First-principles data

Within r2SCAN, HfTi₂ in P6̄2m is found to have a theoretical electronic band gap of 0.00 eV.
Within HSE06, Y6SiTe3S2 in C2/m is found to have a theoretical electronic band gap of 0.00 eV.
AgGa₄Se₇ in Pmn2₁ was studied in HSE06, where its theoretical electronic band gap equals 0.53 eV.
Cs₃Cr₂Br₇ in I4/mmm was studied in HSE06, where its theoretical electronic band gap equals 0.20 eV.
Rb3Dy2ErO6 in C2/m was studied in HSE06 (remark: 4f levels left out), where its theoretical electronic band gap equals 5.09 eV.
KAg₃S₂ in Fd3̄m was studied in HSE06, where its theoretical electronic band gap equals 2.33 eV.
In the lab, TiS2 (CdI2 type, P-3m1) shows a band gap of 0.3 eV (single crystal). titanium disulphide in P6₃/mmc was studied in GW (G0W0 from HSE06), where its theoretical electronic band gap equals 0.82 eV.
Within HSE06, Rb2Y2PaSe6 in C2/m is found to have a theoretical electronic band gap of 2.13 eV.
Within HSE06, NSe₂ in P1 is found to have a theoretical electronic band gap of 1.74 eV.
Within HSE06, ZrPdGe in P2₁/m is found to have a theoretical electronic band gap of 0.00 eV.
K₂VF₆ in C2/m was studied in HSE06, where its theoretical electronic band gap equals 3.23 eV.
Within HSE06, RbLiCdS₂ in C2/m is found to have a theoretical electronic band gap of 2.96 eV.
Fr₂LiCr₃F₁₂ in R3̄m was studied in HSE06, where its theoretical electronic band gap equals 4.80 eV.
ZrCu2P2 in P-3m1 was studied in HSE06, where its theoretical electronic band gap equals 0.00 eV.
Within HSE06, KGdCdTe₃ in Cmcm is found to have a theoretical electronic band gap of 2.18 eV.
Within HSE06, FeTiO3 in Cc is found to have a theoretical electronic band gap of 2.22 eV.
Within r2SCAN+rVV10, Rb₂LiYSb₂ in Ibam is found to have a theoretical electronic band gap of 1.26 eV.
Na₂SrPbF₆ in R3 was studied in HSE06, where its theoretical electronic band gap equals 6.16 eV.
CsMnGe₂Br₈ in P1̄ was studied in HSE06, where its theoretical electronic band gap equals 0.99 eV.
SrLaNiO4 in Cmcm was studied in HSE06, where its theoretical electronic band gap equals 0.00 eV.
SrGeN in P4/nmm was studied in HSE06, where its theoretical electronic band gap equals 0.00 eV.
Within r2SCAN, Y3Ag2Si3 in Cmcm is found to have a theoretical electronic band gap of 0.00 eV.
K₃AsBr₆ in P2₁/c was studied in r2SCAN+rVV10, where its theoretical electronic band gap equals 3.32 eV.
Mn₃O₄F₂ in P2₁/c was studied in HSE06, where its theoretical electronic band gap equals 1.72 eV.